First-principles data

GeS₂ glass, one N2 molecule, static, min.-energy site, 1 cell, d(center–nearest atom) = 3.3 Å in pristine glass, min. contact d(N···Ge) = 2.98 Å by r2SCAN+rVV10 (remark: a learned potential made the glass) -> total Bader charge of the molecule -0.06 e, bond length of the molecule 1.113 Å, maximum atomic displacement of the glass 0.18 Å, deformation energy of the glass 0.03 eV
amorphous MgAl2O4, one H2O molecule, at one cell's lowest site, centred 2.03 Å from the nearest atom of the undisturbed glass, closest contact H to O 1.47 Å, at rest by r2SCAN+rVV10 (remark: a learned potential made the glass; bonds of the glass change; for the intact gas, which may also react with the glass) -> total Bader charge of the molecule -0.11 e, maximum intramolecular bond distance 1.012 Å, maximum atomic displacement of the glass 0.59 Å, deformation energy of the glass 0.74 eV
In₂O₃ glass, one H2 molecule, static, min.-energy site, 1 cell, d(center–nearest atom) = 2.63 Å in pristine glass, min. contact d(H···O) = 2.37 Å by r2SCAN+rVV10 (remark: a learned potential made the glass; for the intact gas, which may also react with the glass) -> total Bader charge of the molecule -0.02 e, bond length of the molecule 0.756 Å, maximum atomic displacement of the glass 0.05 Å, deformation energy of the glass 0.01 eV
amorphous As2Se3, one NH3 molecule, at one cell's bottleneck, centred 2.27 Å from the nearest atom of the undisturbed glass, closest contact H to Se 2.64 Å, at the transition state by r2SCAN+rVV10 (remark: a learned potential made the glass; a lower path may be missing) -> total Bader charge of the molecule -0.03 e, maximum intramolecular bond distance 1.021 Å, maximum atomic displacement of the glass 1.11 Å, deformation energy of the glass 0.48 eV
CaMgSi₂O₆ glass, one H2O molecule, static, min.-energy site, 1 cell, d(center–nearest atom) = 2.2 Å in pristine glass, min. contact d(H···O) = 1.43 Å by r2SCAN+rVV10 (remark: a learned potential made the glass; for the intact gas, which may also react with the glass) -> total Bader charge of the molecule -0.07 e, maximum intramolecular bond distance 1.035 Å, maximum atomic displacement of the glass 0.29 Å, deformation energy of the glass 0.47 eV
amorphous SiOₓ with x = 1.75 (modelled as Si40O70), one triplet O2 molecule, at one cell's bottleneck, in a ring of 7 Si and 6 O atoms, centred 2.16 Å from the nearest atom of the undisturbed glass, closest contact O to O 2.48 Å, at the transition state by r2SCAN+rVV10 (remark: the glass is a bond-switching model; the search can miss sites where the gas takes an electron or reacts) -> total Bader charge of the molecule -0.05 e, retained fraction of the free molecule's spin moment, m/m_free 0.98, bond length of the molecule 1.227 Å, maximum atomic displacement of the glass 0.39 Å, deformation energy of the glass 0.29 eV
borosilicate glass with four B to 15 Si (modelled as Si30B8O72), one NH3 molecule, at one cell's bottleneck, in a ring of 8 Si, 2 B and 10 O atoms, centred 2.02 Å from the nearest atom of the undisturbed glass, closest contact H to O 2.28 Å, at the transition state by r2SCAN+rVV10 (remark: the glass is a bond-switching model) -> total Bader charge of the molecule 0.04 e, maximum intramolecular bond distance 1.020 Å, maximum atomic displacement of the glass 0.85 Å, deformation energy of the glass 0.42 eV